Calculated properties

| Formula | Theory | Remark | Thermodynamic threshold (T = 0 K) [eV] |
|---|---|---|---|
| gas-phase dissociative electron attachment e⁻ + AlPhCl2 → AlPhCl + Cl⁻ | r²SCAN-D4//ωB97X-D3(BJ) | not checked against measurements | 1.48 |